The etch step (*Si)3Si• + NF3(g) → (*Si)3SiF + NF2(g) (the dangling bond taking F from NF3) on Si(111):F with one F per top Si (cell area 1.15 nm²) was studied in transition-state theory on RPBE//r²SCAN+rVV10 (remark: r2SCAN+rVV10 missed its lab check on barriers; semilocal DFT tends to lower or remove radicals' barriers), where its log10 of the reaction rate per free site (s⁻¹) from the gas at 1 Torr and 25 °C equals -1.7, its log10 of the reaction rate per free site (s⁻¹) from the gas at 1 Torr and 250 °C equals 0.3 and its log10 of the reaction rate per free site (s⁻¹) from the gas at 1 Torr and 600 °C equals 1.5.